formula	symmetry	system	functional	remark	workfunction [eV]	experimental value
(110) Y₄ScSe₄ surface	I4/m	12.3 Å film	PBEsol	-	3.1	-
YRh2Zn2	P4/mbm	(100) surface, 18.0 Å film	r²SCAN	-	4.4	-
(11-20) HfTiAsP surface	P-3m1	9.0 Å film	PBEsol	-	4.1	-
Mg3YSc3	-	(0001) film, about 13 Å thick (on the ordered crystal's own axes)	mBEEF	-	3.8	-
IrPt₂	-	(10-10)-oriented film, about 12 Å thick ({211} on the underlying cubic axes), with Pd for the outermost Pt	LDA	-	5.3	-
(11-20) Nb₄B₂SnAs surface	P-6m2	6.6 Å film	SOGGA	-	4.0	-
LaIr₄Ge₆	-	(001)-oriented film, about 9 Å thick (on the ordered crystal's own axes), with Sn for the outermost Ge	rev-vdW-DF2	-	4.6	-
Rh3Pt	I4/mmm	(100) surface, 9.5 Å film	vdW-DF-C09	-	5.3	-
MnPd2Ga	I4/mmm	(100) surface, 5.9 Å film	HSE06	-	4.2	-
(101) Pt₄Au surface	I4/m	10.0 Å film	r²SCAN	-	5.2	-
Ba2Pt6GeAs	R-3m	(11-20) surface, 13.4 Å film	PBEsol	-	4.3	-
Cu₃Sn	-	(001)-oriented film, about 10 Å thick, with Al for the outermost Sn	PBEsol	-	4.6	-
MgSc2Fe	P4/mmm	(110) surface, 8.8 Å film	PBEsol	-	3.7	-
Ag3Al	-	(11-20) film, about 9 Å thick, with Mg for the outermost Ag	HSE06	doubtful	3.2	-
(10-10) Ba₂Pt₄InSn surface	P-3m1	12.0 Å film	TM	-	3.5	-
Ag₃ZnIn₈	-	(111)-oriented film, about 11 Å thick	r²SCAN	-	4.1	-
(110) MgScZnIn surface	F-43m	7.2 Å film	r2SCAN+SOC	-	4.1	-
(110) BaVS₃ surface	C222₁	5.7 Å film	PBEsol	-	3.4	-
(001) Y₃Fe₄Ga₄ surface	I-43m	7.3 Å film	HSE12	doubtful	4.5	-
(10-11) Ir surface	R-3m	11.7 Å film	HISS	-	5.5	Ir (phase not stated): work function 5.4 eV (Richardson work function, thermionic emission)
RhCu2In	I-4m2	(100) surface, 3.9 Å film	PBEsol	-	4.4	-
(001) B1 AgF surface	-	7.3 Å film	PBEsol	doubtful	5.4	-
(11-20) SrCa₂Mg₂Ga₂ surface	R-3m	12.1 Å film	PBEsol	-	3.4	-
CaCu₂Al	-	(11-20)-oriented film, about 10 Å thick	PBEsol	-	3.9	-
(001) YSc₂Te₄ surface	C2/m	6.4 Å film	r²SCAN	-	4.9	-
MgSc₃In₂	-	(10-10)-oriented film, about 9 Å thick ({211} on the underlying cubic axes)	HSE06	-	3.7	-
(100) Ca₄Pd₂N surface	I4/mmm	4.7 Å film	rev-vdW-DF2	-	2.8	-
V2RhPt3	Pmm2	(110) surface, 8.7 Å film	HSE06	-	5.0	-
(10-10) KBiTe₂ surface	R-3m	3.9 Å film	PBEsol+D3(BJ)	-	4.3	-
TiPd4Al3	R-3m	(11-20) surface, 8.7 Å film	r²SCAN	-	4.6	-
(001) CeRuSn surface	C2/m	14.4 Å film	r2SCAN+SOC	-	4.1	-
Ge11C	C2	(100) surface, 4.1 Å film	PBEsol	-	4.6	-